First-principles data

* potassium cyanamide in C2/m: r²SCAN (remark: without LO-TO splitting) ω_max(Γ) 2013 cm-1
* AlVO3 in P-1: r2SCAN+U (remark: without LO-TO splitting) ω_max(Γ) 739 cm-1
* BaAlGe in P-6m2: r²SCAN (remark: without LO-TO splitting) ω_max(Γ) 343 cm-1
* BaSrCa2Se4 in P2/m: r2SCAN+rVV10 (remark: without LO-TO splitting) ω_max(Γ) 219 cm-1